Formula  Case  Theory  Remark  Log10 of the uptake rate on Cu(111) over that on SiOCH (150 °C)  Log10 of the uptake rate on Cu(111) over that on SiOCH (350 °C)
clean Cu(111) vs. methylated amorphous SiO2 as a proxy for SiOCH, with Si-CH3 and OH densities of 2.8 and 1.4 nm⁻²  initial uptake of (ethylcyclopentadienyl)(pyrrolyl)ruthenium after the inhibitor (dimethylamino)trimethylsilane (100 Pa; a layer with a one-molecule gap in each cell wherever it stays, which leaves SiOCH with none), p_precursor = 10 Pa  transition-state theory on r2SCAN+rVV10 (no better than guessing on published processes)  this method missed its lab check on sticking probabilities; first steps on ideal surfaces, not a film's selectivity; one patch of a glass that a learned potential made; the slab may have a lower form; this approach missed its lab check on selectivity; uptake on Cu(111) may be too high  13.9  6.5